Simulation summary

Compound & Symmetry & Theory & Result \\
\hline
AlB₂Mn₅Nb₂ & No. 127 & DFT-r2SCAN & number of 2p electrons per boron atom in filled states 2.7; occupied B 2p band center relative to the Fermi level -4.00 eV \\
CsCuI₄Sr & No. 11 & r2SCAN+rVV10 & heat of formation -1.41 eV atom⁻¹ \\